At the HSE06 level, RbSbSe2 [C2/c] shows a calculated direct gap E_g^dir of 2.11 eV and a calculated electronic band gap E_g with SOC included of 1.98 eV.
According to HSE06 with spin-orbit coupling where it matters, at 300 K, barite-type lead(II) sulfate has an n-type DOS effective mass m_d* at the HSE06 level of 2.29 m0.
At the r2SCAN level, Pr3Si2 [#127] shows a ρ of 5.84 g/cm3, a formation energy with respect to competing phases of 0 meV atom⁻¹ and a density of states at the Fermi level of 0.70 per eV per atom. Measurements on it find a density of 6.044 g/cm³ (X-ray).
According to r2SCAN, Ga2Ge2O7 [C2/c] has an average volume per atom of 12.0 Å^3/atom.